DFT results

- non-crystalline InGaZnO4 formed by cooling at 270 kelvin per picosecond, Ga atom (bonded to 4 O at 1.83 to 1.91 Å) (the lower in coupling of 2 such), defect-free, quenched sample 7: HSE06 on r2SCAN geometries (remark: such values missed their lab check; a learned potential made the glass) C_Q(⁷¹Ga) 18.9 MHz